Simulation summary

crystal; method; transition-state C–C bond length for the bond being broken [Å]; imaginary frequency of the transition state (magnitude, rigid slab) [1/cm]; Bader charge on the adsorbate in the transition state (net) [e]; ΔZPE‡ (forward) [eV]
the reaction CCHCHC* → 2 CHC* on Ru(10-15); rev-vdW-DF2; 1.94; 554; -1.29; -0.10
splitting of adsorbed C2 into 2 adsorbed carbon atoms on the (321) surface of molybdenum; rev-vdW-DF2; 1.97; 429; -1.93; -0.07
the reaction CC(O)O* → CO2* + C* on Rh(211); rev-vdW-DF2; 2.08; 460; -0.75; -0.07